PET-MAD-S 1.6 (machine-learned potential) run on tetragonal La₂ScRhZn₂ intermetallic (space group I4/mmm, #139) finished: heat of formation = -0.45 eV/atom
SevenNet-0 (machine-learned potential) run on tetragonal Zr₂PdH₂ (zirconium palladium hydride) (space group I4/mmm, #139) finished: heat of formation = -0.56 eV/atom
MS1 run on monoclinic BiSbTe₂S (space group P2/m, #10) (remark: doubtful: it includes the strain energy of another functional's geometry) finished: heat of formation = -0.18 eV/atom
AM05 run on trigonal Ru₂AlSi₂ (ruthenium aluminum silicide) (space group P3̄m1, #164) finished: heat of formation = -0.44 eV/atom
rVV10 run on rhombohedral LaBr₂I (space group R3̄m, #166) finished: heat of formation = -2.03 eV/atom
GGA-PBEsol run on rhombohedral CaSnSe₂ (calcium tin selenide) (space group R3̄m, #166) finished: heat of formation = -1.20 eV/atom
r²SCAN run on tetragonal CaHgC₄N₄S₄ (space group I4̄, #82) finished: heat of formation = -0.18 eV/atom
LDA run on hexagonal Ta₃TiV₂N₆ (tantalum titanium vanadium nitride) (space group P6̄, #174) finished: heat of formation = -1.55 eV/atom
r²SCAN run on rhombohedral InB₂AlSb₄ (space group R3m, #160) finished: heat of formation = 0.28 eV/atom
GGA-PBEsol run on tetragonal CdHg₄SSe₄ (space group I4̄m2, #119) finished: heat of formation = -0.27 eV/atom
PET-OMat-S (machine-learned potential) run on orthorhombic Ga₅AlAs₆ (gallium aluminum arsenide) (space group C222, #21) finished: heat of formation = -0.36 eV/atom
MS-B86bl run on YInCO (space group P63mc) finished: heat of formation = -1.11 eV/atom
HSE06+D3(BJ) run on trigonal Zr₂SnSe₆ (zirconium tin selenide) (space group P3̄m1, #164) finished: heat of formation = -1.18 eV/atom
rSCAN run on orthorhombic HfPtSi (hafnium platinum silicide) (space group Pnma, #62) (remark: doubtful: it includes the strain energy of another functional's geometry) finished: heat of formation = -1.17 eV/atom
rev-vdW-DF2 run on tetragonal BaPdInSi₂ (barium palladium indium silicide) (space group I4mm, #107) finished: heat of formation = -0.46 eV/atom
GGA-PBEsol run on orthorhombic Hf₃Ir₆Zn₂Ga intermetallic (space group Immm, #71) finished: heat of formation = -0.71 eV/atom